First-principles data

hexagonal molybdenum(IV) telluride, beryllium at the molybdenum position (Be(Mo)) by r2SCAN+rVV10 → d_NN(Be–Te) at q = -2 2.53 Å, Be off-site displacement, q = -2 1.32 Å